Simulation summary

crystal	symmetry	method	modulus of elasticity in shear [GPa]	Young's modulus [GPa]
ordered Cd₀.₅Zn₀.₅Te	P4̄m2	r²SCAN+rVV10	18	48
Re₂Os₇Pt	P6̄m2	DFT-r2SCAN	229	578
As₂SeS₂	C2/m	r²SCAN+rVV10	17	41
KAg3Sn4Ge3Si3As12	P1	r²SCAN+rVV10	24	61
YOsBeB	Pna2₁	DFT-r2SCAN	111	275
HgZnTe2	P-4m2	DFT-r2SCAN	18	48
Lu₂TlC	P6₃/mmc	DFT-r2SCAN	51	127
FePd	P4/nmm	DFT-r2SCAN	50	137
AgMnSe2	I-42d	DFT-r2SCAN	7	21
BaSr₃Be₄Si₄	P3̄m1	DFT-r2SCAN	47	110
BiNbO₄	P2/c	DFT-r2SCAN	55	144
Ga₄As₂S₃	Cmc2₁	r²SCAN+rVV10	30	74
W₅O₁₄	Cmmm	DFT-r2SCAN	102	265
Na3TaO4	C2/c	r²SCAN+rVV10	56	138
Ag2Zn2GeSiTe6	P1	DFT-r2SCAN	12	31
Au2SbAsTe2	Cc	r²SCAN+rVV10	25	61
LiGaTi₂O₆	Cm	DFT-PBEsol	49	129
Cs3In13As10	R3m	r²SCAN+rVV10	26	66
Sr₄Ag₂HgCd₃V₆O₂₄	P1	DFT-r2SCAN	24	64
Ba₂AuAs	R3̄m	r²SCAN+rVV10	15	38
ordered InAs₀.₂₅P₀.₇₅	P6₃mc	r²SCAN+rVV10	32	83
TaOBr3	P42/mnm	r²SCAN+rVV10	17	42
Mg2TiAlB8	Pmmm	DFT-r2SCAN	157	368
CaCu₄As₂	R3̄m	DFT-r2SCAN	21	58.6
Ge31Si	R-3m	DFT-r2SCAN	56	133
Sc2Ru3In	P-3m1	DFT-r2SCAN	70	183
CaHgTi₂O₆	P4₂/nmc	DFT-r2SCAN	100	256
Ti₃NiPd₂O	Fd3̄m	DFT-r2SCAN	78	208
Ca₂Tc₆Zn₇	P31m	DFT-r2SCAN	25	70
BaNi₂F₆	P4/m	r²SCAN+U	41	106
Cs₆Cu₂Si₂Te₇Se	Pm	DFT-r2SCAN	6	15
Nd3Au3As4	I-43d	DFT-r2SCAN	35	94